Simulation summary

Formula	System	Method	Remark	Interatomic distance from the attacked Ga center to the leaving-group O [Å]	Ga(attacked)–O(molecule) distance [Å]	r(O_mol···H_transferred) [Å]	r(leaving O···transferred H) [Å]
InGaZnO$_4$ in non-crystalline form	reaction Ga-O + CH3OH → Ga-OCH3 + H-O of one molecule with one Ga-O bond, at one 1.91 Å bond picked for a low transition state, with the attacked Ga bonded to 5 O, and the leaving O to 2 Ga and 1 In at angles of 104° and 105° to the bond, with the molecule beside it, before it reacts	r2SCAN+rVV10	a learned potential made the glass; other bonds change too	1.95	2.93	1.01	1.58